Computed values

[r²SCAN on HSE06 geometries] beta-trisilicon tetranitride (space group #176), substitutional Ge on the Si site complexed with substitutional O on the N site, charge 0, spin 1/2, on the N site with 3 Si at a mean 1.73 Å, about Cs symmetry, nucleus: O with 2 Si at 1.64 Å, part of the defect, 3.21 Å from the atom with the most spin (remark: this charge is never the stable one): electric quadrupole interaction constant eQV_zz/h of O-17 = -5.50 MHz, net unpaired spin inside the atomic Voronoi polyhedron = 0.000 electrons
[r²SCAN-D4//PBE0-D3(BJ)] gas-phase reaction Rh(hfac)(CO)2 → Rh(hfac)(CO) + CO, hfac: hexafluoroacetylacetonate (remark: not checked against measurements): ΔH_298K of reaction = 242.6 kJ mol⁻¹